Simulation summary

With rev-vdW-DF2//r2SCAN+rVV10, we obtain for the reaction O-[C4H12NSi]* + Ru(EtCp)(dmpd) → O-Ru(EtCp)* + [C4H12NSi]dmpd (Ru(EtCp)(dmpd) = (2,4-dimethylpentadienyl)(ethylcyclopentadienyl)ruthenium) at a full inhibitor layer of bis(dimethylamino)dimethylsilane (bound by SiMe2(NMe2)2 + H* → SiC4H12N* + C2H7N; 2.1 per nm²) on amorphous SiO2 with 4.1 OH per nm² (1.45 nm² cell) (remark: not checked against measurements; from a constrained structure, not a true saddle; one patch of a glass that a learned potential made; the slab has a lower form) a saddle-point energy relative to the isolated reactants of 3.30 eV and an activation energy from the adsorbed state of 4.06 eV.

With r2SCAN+rVV10, we obtain for the reaction N-H* + MoO2Cl2 → N-MoO2Cl* + HCl at a full inhibitor layer of 2,2,6,6-tetramethyl-3,5-heptanedione (enol) (bound by Hthd + NH2* → C11H19O2* + NH3; 1.7 per nm²), less one molecule per cell, on amorphous Si3N4 film surface with NH2 and NH site densities of 4.3 and 4.3 nm⁻², respectively (in-plane cell area 1.16 nm²) (remark: not checked against measurements; its edge-sharing tetrahedra may be unusually reactive; one patch of a glass that a learned potential made; the reference layer relaxed to a lower form; the slab has a lower form) a saddle-point energy relative to the isolated reactants of 0.00 eV, an activation energy from the adsorbed state of 1.08 eV, a reaction energy to the adsorbed products, relative to the separated reactants of -0.32 eV and a ΔE_rxn (separated reactants → separated products) of 0.09 eV.

With optB88-vdW//r2SCAN+rVV10, we obtain for the reaction O-H* + Hf(NMe2)4 → O-Hf(NMe2)3* + HNMe2 (Hf(NMe2)4 = tetrakis(dimethylamido)hafnium) at a full inhibitor layer of pivalic acid (bound by tBuCOOH + OH* → C5H9O2* + H2O; 3.3 per nm²), less one molecule per cell, on amorphous HfO2 with 6.7 OH/nm² (in-plane cell area 1.19 nm²) (remark: not checked against measurements; one patch of a glass that a learned potential made) a saddle-point energy relative to the isolated reactants of -0.50 eV, an activation energy from the adsorbed state of 0.85 eV, an increase in TS energy caused by the inhibitor, relative to the uninhibited surface, each at its best site of 1.51 eV, a reaction energy to the adsorbed products, relative to the separated reactants of -0.88 eV and a ΔE_rxn (separated reactants → separated products) of -1.03 eV.

With rev-vdW-DF2//r2SCAN+rVV10, we obtain for the reaction Hf(NMe2)4 → C8H23HfN4* + H* (by C-H scission; Hf(NMe2)4 = tetrakis(dimethylamido)hafnium) at a full inhibitor layer of diethyl sulfide (bound by Et2S → C2H5S* + C2H5*; 2.5 per nm²), less one molecule per cell, on Ru(0001) (clean surface) (in-plane cell area 1.57 nm²) (remark: not checked against measurements; the inhibitors move aside, over an unknown barrier) a saddle-point energy relative to the isolated reactants of -0.24 eV, an activation energy from the adsorbed state of 0.78 eV and an increase in TS energy caused by the inhibitor, relative to the uninhibited surface, each at its best site of 2.60 eV.

With r2SCAN+rVV10, we obtain for the reaction Hf(OiPr)4 → C12H27HfO4* + H* (by C-H scission; Hf(OiPr)4 = tetraisopropoxohafnium) at a full inhibitor layer of butanethiol (bound by BuSH → C4H9* + S* + ½ H2; 2.7 per nm²), less one molecule per cell, on W(110) (clean surface) (in-plane cell area 1.48 nm²) (remark: not checked against measurements; a higher saddle may lie on the way; an unconfirmed saddle; the inhibitors move aside, over an unknown barrier) a saddle-point energy relative to the isolated reactants of -0.95 eV, an activation energy from the adsorbed state of 1.19 eV and an increase in TS energy caused by the inhibitor, relative to the uninhibited surface, each at its best site of 2.41 eV.

With ωB97M-V//r2SCAN+rVV10, we obtain for the reaction O-H* + Ru(tmm)(CO)3 → O-Ru(CO)3(tmm·H)* (Ru(tmm)(CO)3 = tricarbonyl(trimethylenemethane)ruthenium) at a full inhibitor layer of ethanol (bound by EtOH + OH* → C2H5O* + H2O; 5.4 per nm²) on amorphous Al2O3 with 7.2 OH/nm² (in-plane cell area 1.11 nm²) (remark: not checked against measurements; from a constrained structure, not a true saddle; one patch of a glass that a learned potential made; the slab has a lower form) a saddle-point energy relative to the isolated reactants of 4.12 eV, an activation energy from the adsorbed state of 4.78 eV and an increase in TS energy caused by the inhibitor, relative to the uninhibited surface, each at its best site of 3.48 eV.

Calculations on the reaction O-[C3H9Si]* + HfCl4 → O-HfCl3* + [C3H9Si]Cl at a full inhibitor layer of (dimethylamino)trimethylsilane (bound by SiMe3(NMe2) + H* → SiC3H9* + C2H7N; 2.7 per nm²) on a-WO3 surface (4.1 OH nm⁻²) representing the native oxide of tungsten (in-plane cell area 1.46 nm²) with r2SCAN+rVV10 (remark: not checked against measurements; from a constrained structure, not a true saddle; one patch of a glass that a learned potential made) yield a saddle-point energy relative to the isolated reactants of 1.62 eV and an activation energy from the adsorbed state of 2.03 eV.

Calculations on the reaction HfCl4 → HfCl3* + Cl* at a full inhibitor layer of pivalic acid (bound by tBuCOOH → C5H9O2* + ½ H2; 3.4 per nm²), less one molecule per cell, on Cu(111) (clean surface) (in-plane cell area 1.48 nm²) with r2SCAN+rVV10 (remark: not checked against measurements; the inhibitors move aside, over an unknown barrier) yield a saddle-point energy relative to the isolated reactants of -1.94 eV, an activation energy from the adsorbed state of 0.39 eV, an increase in TS energy caused by the inhibitor, relative to the uninhibited surface, each at its best site of -0.83 eV and a reaction energy to the adsorbed products, relative to the separated reactants of -2.30 eV.

With optB88-vdW//r2SCAN+rVV10, we obtain for the reaction Hf(NMe2)4 → Hf(NMe2)3* + NMe2* (Hf(NMe2)4 = tetrakis(dimethylamido)hafnium) on amorphous MoO3 with 4.1 OH/nm² (model of the native oxide on Mo) (in-plane cell area 1.46 nm²) (remark: r2SCAN+rVV10 missed its lab check on barriers; from a constrained structure, not a true saddle; one patch of a glass that a learned potential made) a saddle-point energy relative to the isolated reactants of -1.37 eV.

Calculations on the reaction MoO2Cl2 → MoOCl2* + O* at a full inhibitor layer of HCOOH (bound by HCOOH → CHO2* + ½ H2; 7.2 per nm²) on Mo(110) (clean surface) (in-plane cell area 1.54 nm²) with r2SCAN+rVV10 (remark: not checked against measurements; from a constrained structure, not a true saddle) yield a saddle-point energy relative to the isolated reactants of -0.48 eV and an increase in TS energy caused by the inhibitor, relative to the uninhibited surface, each at its best site of 4.68 eV.

With optB88-vdW//r2SCAN+rVV10, we obtain for the reaction MoO2Cl2 → MoO2Cl* + Cl* at a full inhibitor layer of 1-hexyne (bound by BuCCH → C6H9* + ½ H2; 5.6 per nm²) on bare TiN(100) slab (in-plane cell area 1.78 nm²) (remark: not checked against measurements; from a constrained structure, not a true saddle; the top may be a constrained point on the way into the layer) a saddle-point energy relative to the isolated reactants of 0.09 eV and an increase in TS energy caused by the inhibitor, relative to the uninhibited surface, each at its best site of 3.57 eV.